Simulation summary

crystal & symmetry & case & method & remark & result \\
\hline
η-Mn$_{3}$N$_{2}$ & - & (001)-plane biaxial strain: +1.5% & PBEsol & doubtful: two programs disagree under PBEsol & mean in-plane stress, positive in tension 6.255 GPa \\
ZnN & F-43m & - & PBEsol & - & volume 11.5 Å³/atom \\
Fe$_{3}$PbSn$_{2}$ & Amm2 & - & SevenNet-l3i5 (machine-learned potential) & - & volume 19.0 Å³/atom \\
WZr2S3Se3 & P3m1 & - & HSE06 & - & density of states within about 0.2 eV of the Fermi level 0.172 states/eV per atom \\